First-principles data

The In_{Si} defect in Mn5Si3-type Y5Si3 (1/12 substitution) was studied in r2SCAN, where its DOS within ~0.4 eV of E_F equals 0.574 states/eV per atom.

Within PBE, rhombohedral Zr4C3N (space group R-3m) is found to have a length of lattice vector a of 3.316 Å and a unit cell dimension c of 32.43 Å.

the tetragonal Ag4WO4(001) surface (space group I4/mmm) (7.3-Å-thick slab) was studied in PBE (remark: doubtful: it includes the strain energy of another functional's geometry), where its E_surf equals 0.35 J/m².

Within r2SCAN, PtAgCu2 (space group Pmm2) is found to have a cell volume per atom of 14.0 A^3/atom.